First-principles data

1. amorphous In-Ga-Zn oxide (In:Ga:Zn = 10:1:1), O atom (bonded to 3 In and 1 Zn; 2.85 Å from the defect) at an O vacancy (charge +2; the missing O was bonded to 3 In and 1 Zn; nearest metals In at 2.0 Å, Zn at 2.2 Å, In at 2.2 Å, In at 2.9 Å and Zn at 3.1 Å): r2SCAN (remark: such values missed their lab check; a learned potential made the glass; includes a lasting rearrangement of the glass) C_Q (e²qQ/h) of ¹⁷O 3.07 MHz, EFG tensor asymmetry 0.32
2. amorphous ternary oxide containing indium and gallium in a mole ratio of 3 to 1, O atom (bonded to 2 In and 2 Ga; 2.58 Å from the defect) at an O vacancy (charge 0; the missing O was bonded to 3 In and 1 Ga; nearest metals In at 1.8 Å, In at 2.0 Å, Ga at 2.1 Å, In at 2.7 Å and Ga at 3.7 Å): HSE06 on r2SCAN geometries (remark: such values missed their lab check; a learned potential made the glass; it may ionize in a larger cell) C_Q (e²qQ/h) of ¹⁷O 3.07 MHz
3. amorphous phase of In-Ga-Zn-O with 2:3:1 cation stoichiometry, O atom (bonded to 1 In and 2 Ga; 3.79 Å from the defect) at an O vacancy holding one H (charge -1; as H on metal; the missing O was bonded to 1 In and 2 Ga; nearest metals In at 1.8 Å, Ga at 1.8 Å, Ga at 2.4 Å, Zn at 2.8 Å and In at 2.9 Å): r2SCAN (remark: such values missed their lab check; a learned potential made the glass; metals trap two of the electrons, and in HSE06 such forms are almost never as stable as charge +1) C_Q (e²qQ/h) of ¹⁷O 5.86 MHz, EFG tensor asymmetry 0.36
4. amorphous phase of In-Ga-Zn-O with 3:1:1 cation stoichiometry, O atom (bonded to 2 In and 2 Ga; 3.60 Å from the defect) at an O vacancy with one H 2.2 Å away (charge -1; as H on metal; the missing O was bonded to 2 In and 1 Zn; the metals nearest to the vacant site are In at 1.6 Å, Zn at 1.7 Å, In at 2.4 Å, Ga at 3.3 Å and In at 3.5 Å): HSE06 on r2SCAN geometries (remark: such values missed their lab check; a learned potential made the glass; it may ionize in a larger cell; metals trap two of the electrons, and in HSE06 such forms are almost never as stable as charge +1; the sign means little, as η is near 1) C_Q (e²qQ/h) of ¹⁷O -1.63 MHz
5. amorphous ternary oxide containing gallium and zinc in a mole ratio of 2 to 1, O atom (bonded to 2 Ga and 1 Zn; 3.43 Å from the defect) at an O vacancy (charge +2; the missing O was bonded to 2 Ga and 1 Zn; nearest metals Ga at 1.8 Å, Zn at 2.3 Å, Ga at 2.4 Å, Ga at 3.1 Å and Ga at 3.1 Å): r2SCAN (remark: such values missed their lab check; a learned potential made the glass) C_Q (e²qQ/h) of ¹⁷O 5.05 MHz, EFG tensor asymmetry 0.48
6. amorphous ternary oxide containing indium and zinc in a mole ratio of 1 to 2, O atom (bonded to 2 In and 2 Zn; 3.70 Å from the defect) at an O vacancy with one H 4.2 Å away (charge -1; as H on metal; the missing O was bonded to 2 In and 2 Zn; the metals nearest to the vacant site are In at 1.6 Å, Zn at 2.0 Å, Zn at 2.5 Å, In at 3.1 Å and Zn at 3.3 Å): r2SCAN (remark: such values missed their lab check; a learned potential made the glass; it may ionize in a larger cell; metals trap two of the electrons, and in HSE06 such forms are almost never as stable as charge +1) C_Q (e²qQ/h) of ¹⁷O 2.21 MHz, EFG tensor asymmetry 0.82
7. amorphous phase of In-Ga-Zn-O with 2:1:3 cation stoichiometry, O atom (bonded to 1 In and 2 Zn; to 1 In and 3 Zn without the defect; 1.97 Å from the defect) at interstitial H (charge -1; as a hydroxyl; nearest metals Zn at 2.5 Å, In at 2.7 Å, Zn at 2.7 Å, Zn at 2.8 Å and In at 3.1 Å): r2SCAN (remark: such values missed their lab check; a learned potential made the glass; metals trap two of the electrons, and in HSE06 such forms are almost never as stable as charge +1; includes a lasting rearrangement of the glass) C_Q (e²qQ/h) of ¹⁷O 3.67 MHz, EFG tensor asymmetry 0.17
8. amorphous phase of In-Ga-Zn-O with 1:4:1 cation stoichiometry, O atom (neighbours Ga at 1.91 Å (which has 4 O), Ga at 1.94 Å (5 O), Ga at 2.04 Å (5 O), In at 2.51 Å (6 O); 2.64 Å from the defect) at an O vacancy holding one H (charge +1; as H on metal; the missing O was bonded to 2 Ga; nearest metals Ga at 1.8 Å, Ga at 2.4 Å, Zn at 2.7 Å, Ga at 2.9 Å and Zn at 3.0 Å): HSE06 on r2SCAN geometries (remark: such values missed their lab check; a learned potential made the glass) C_Q (e²qQ/h) of ¹⁷O 3.98 MHz, EFG tensor asymmetry 0.79
9. amorphous phase of In-Ga-Zn-O with 4:1:1 cation stoichiometry, O atom (bonded to 1 In, 1 Ga and 1 Zn at 1.83 to 2.09 Å), pristine structure from quench run 7: LAK on r2SCAN geometries (remark: such values missed their lab check; a learned potential made the glass) C_Q (e²qQ/h) of ¹⁷O 4.33 MHz
10. amorphous In-Ga oxide (In:Ga = 1:5), O atom (bonded to 1 In and 2 Ga; 3.30 Å from the defect) at interstitial H (charge -1; as H on metal; nearest metals In at 1.7 Å, Ga at 2.3 Å, Ga at 2.7 Å, Ga at 2.9 Å and Ga at 3.0 Å): LAK on r2SCAN geometries (remark: such values missed their lab check; a learned potential made the glass; usually not the lowest form at this charge; includes a lasting rearrangement of the glass) C_Q (e²qQ/h) of ¹⁷O 5.35 MHz
11. amorphous InGaZnO4 (cooled at 3 K/ps), O atom (bonded to 1 Ga and 3 Zn; to 2 Ga and 2 Zn without the defect; 2.49 Å from the defect) at an O vacancy with one H 3.4 Å away (charge -1; as H on metal; the missing O was bonded to 2 Ga and 2 Zn; the metals nearest to the vacant site are Zn at 1.3 Å, Zn at 1.6 Å, Ga at 2.3 Å, In at 2.8 Å and Ga at 3.2 Å): r2SCAN (remark: such values missed their lab check; a learned potential made the glass; it may ionize in a larger cell; metals trap two of the electrons, and in HSE06 such forms are almost never as stable as charge +1) C_Q (e²qQ/h) of ¹⁷O 3.39 MHz, EFG tensor asymmetry 0.44
12. amorphous ternary oxide containing gallium and zinc in a mole ratio of 1 to 2, O atom (bonded to 1 Ga and 3 Zn; 3.91 Å from the defect) at interstitial H (charge -1; as a hydroxyl; nearest metals Zn at 2.4 Å, Zn at 2.5 Å, Ga at 2.6 Å, Zn at 2.7 Å and Ga at 3.2 Å): LAK on r2SCAN geometries (remark: such values missed their lab check; a learned potential made the glass; the structure isn't a minimum in HSE06; metals trap two of the electrons, and in HSE06 such forms are almost never as stable as charge +1; includes a lasting rearrangement of the glass) C_Q (e²qQ/h) of ¹⁷O -1.84 MHz
13. amorphous In-Ga oxide (In:Ga = 1:2), O atom (bonded to 1 In and 2 Ga at 1.82 to 2.52 Å), defect-free, quenched sample 7: r2SCAN with semicore states (remark: such values missed their lab check; a learned potential made the glass) C_Q (e²qQ/h) of ¹⁷O -4.60 MHz
14. amorphous ternary oxide containing gallium and zinc in a mole ratio of 5 to 1, O atom (bonded to 2 Ga and 1 Zn; 3.48 Å from the defect) at interstitial H (charge -1; as a hydroxyl; nearest metals Ga at 2.5 Å, Ga at 2.8 Å, Ga at 2.8 Å, Ga at 2.8 Å and Zn at 3.2 Å): LAK on r2SCAN geometries (remark: such values missed their lab check; a learned potential made the glass; metals trap two of the electrons) C_Q (e²qQ/h) of ¹⁷O 4.81 MHz
15. amorphous In-Ga-Zn oxide (In:Ga:Zn = 3:2:1), O atom (bonded to 3 In; 2.94 Å from the defect) at interstitial H (charge +1; as a hydroxyl; nearest metals In at 2.4 Å, In at 2.6 Å, Ga at 3.0 Å, In at 3.1 Å and In at 3.3 Å): HSE06 on r2SCAN geometries (remark: such values missed their lab check; a learned potential made the glass) C_Q (e²qQ/h) of ¹⁷O 4.72 MHz
16. amorphous In-Ga oxide (In:Ga = 2:1), O atom (bonded to 1 In and 2 Ga; 2.84 Å from the defect) at interstitial H (charge -1; as H on metal; nearest metals In at 1.8 Å, In at 2.0 Å, In at 3.0 Å, In at 3.4 Å and Ga at 3.5 Å): r2SCAN (remark: such values missed their lab check; a learned potential made the glass; usually not the lowest form at this charge; includes a lasting rearrangement of the glass) C_Q (e²qQ/h) of ¹⁷O 4.91 MHz, EFG tensor asymmetry 0.54
17. amorphous ternary oxide containing indium and zinc in a mole ratio of 2 to 1, O atom (bonded to 1 In and 3 Zn at 1.95 to 2.19 Å), pristine structure from quench run 3: LAK on r2SCAN geometries (remark: such values missed their lab check; a learned potential made the glass) C_Q (e²qQ/h) of ¹⁷O -0.80 MHz
18. amorphous In2O3, O atom (bonded to 3 In; 3.30 Å from the defect) at an O vacancy holding one H (charge +1; as H on metal; the missing O was bonded to 4 In; nearest metals In at 2.3 Å, In at 2.4 Å, In at 2.5 Å, In at 2.6 Å and In at 3.5 Å): HSE06 on r2SCAN geometries (remark: such values missed their lab check; a learned potential made the glass) C_Q (e²qQ/h) of ¹⁷O 5.75 MHz
19. amorphous Ga2O3, O atom (bonded to 3 Ga; 2.83 Å from the defect) at an O vacancy with one H 2.9 Å away (charge -1; as H on metal; the missing O was bonded to 3 Ga; the metals nearest to the vacant site are Ga at 1.3 Å, Ga at 1.6 Å, Ga at 2.6 Å, Ga at 3.5 Å and Ga at 3.5 Å): r2SCAN (remark: such values missed their lab check; a learned potential made the glass; metals trap two of the electrons) C_Q (e²qQ/h) of ¹⁷O 5.40 MHz, EFG tensor asymmetry 0.23
20. amorphous ternary oxide containing gallium and zinc in a mole ratio of 1 to 1, O atom (bonded to 2 Ga and 1 Zn; 3.34 Å from the defect) at interstitial H (charge -1; as a hydroxyl; nearest metals Zn at 2.4 Å, Ga at 2.5 Å, Ga at 2.6 Å, Zn at 2.7 Å and Ga at 3.0 Å): LAK on r2SCAN geometries (remark: such values missed their lab check; a learned potential made the glass; metals trap two of the electrons; includes a lasting rearrangement of the glass) C_Q (e²qQ/h) of ¹⁷O 4.11 MHz
21. amorphous ternary oxide containing indium and gallium in a mole ratio of 1 to 1, O atom (neighbours Ga at 1.83 Å (which has 3 O), Ga at 1.86 Å (4 O), In at 2.31 Å (6 O); 2.58 Å from the defect) at an O vacancy holding one H (charge -1; as H on metal; the missing O was bonded to 1 In and 2 Ga; nearest metals Ga at 1.7 Å, In at 2.0 Å, Ga at 3.0 Å, Ga at 3.5 Å and Ga at 3.5 Å): HSE06 on r2SCAN geometries (remark: such values missed their lab check; a learned potential made the glass; it may ionize in a larger cell; metals trap two of the electrons, and in HSE06 such forms are almost never as stable as charge +1; includes a lasting rearrangement of the glass) C_Q (e²qQ/h) of ¹⁷O 5.28 MHz, EFG tensor asymmetry 0.38
22. amorphous phase of In-Ga-Zn-O with 5:1:6 cation stoichiometry, O atom (bonded to 1 In and 3 Zn at 1.89 to 2.07 Å), pristine structure from quench run 7: LAK on r2SCAN geometries (remark: such values missed their lab check; a learned potential made the glass) C_Q (e²qQ/h) of ¹⁷O -1.44 MHz